Computed values

wurtzite GaN (P63mc), vacancy of N, charge 0, spin 1/2, about Cs symmetry, nucleus: Ga with 3 N at 1.95 to 1.96 Å, with the most spin by PBEsol on HSE06 geometries -> quadrupole coupling eQVzz/h of ⁶⁹Ga 29.6 MHz, net spin on the atom (in its Voronoi cell) 0.131 electrons